Calculated properties

| compound | space group | system | theory | remark | result |
|---|---|---|---|---|---|
| SrHgPBr | Pmm2 | -1% uniaxial strain along [010] | HSE06@PBE | - | calculated energy gap 0.91 eV |
| monoclinic SbP5As6 | Cm, No. 8 | - | DFT-PBEsol | - | density of states N(E) averaged over approximately EF ± 0.4 eV 0.160 states/eV per atom |
| monoclinic Pt3PdGe4 | Pm, No. 6 | - | DFT-PBE | doubtful: it includes the strain energy of another functional's geometry | E_f -0.46 eV/atom |
| monoclinic ordered ScTa0.5Nb0.5O4 | P2, No. 3 | - | SevenNet-0 (machine-learned potential) | - | cell volume per atom 12.0 Å³/atom |